Simulation summary

Task: estimate the r2SCAN result for InAlAs2 (001) contacted by Ca.
Answer: interfacial energy γ -2.67 J/m²

Task: estimate the r2SCAN result for InGaAs2 (001) contacted by HfC.
Answer: interfacial energy γ 0.60 J/m²

Task: estimate the r2SCAN result for Fe3Si on Si(110), with segregated Er.
Answer: interfacial energy γ 0.31 J/m²

Q: What does r2SCAN give for GaN (0001) contacted by Ni2In?
A: The interfacial energy γ is 1.35 J/m².

Q: What does r2SCAN give for AlN (0001) contacted by Lu?
A: The interfacial energy γ is 0.30 J/m².

Task: estimate the r2SCAN result for AlN (0001) contacted by Fe3Ga.
Answer: interfacial energy γ 2.38 J/m²

Task: estimate the r2SCAN result for AlGaN2 (10-10) contacted by Er.
Answer: interfacial energy γ -2.57 J/m²

Task: estimate the r2SCAN result for Yb3Si5 on Ge(111).
Answer: interfacial energy γ -0.14 J/m²

Q: What does r2SCAN give for AlSb (001) contacted by Nb?
A: The interfacial energy γ is 0.60 J/m².

Q: What does r2SCAN give for 4H-SiC (000-1) contacted by MnSi?
A: The interfacial energy γ is 2.27 J/m².

Task: estimate the r2SCAN result for 4H-SiC (0001) contacted by MoN.
Answer: interfacial energy γ -1.65 J/m²

Q: What does r2SCAN give for β-Ga2O3 (001) contacted by MoN?
A: The interfacial energy γ is 1.00 J/m².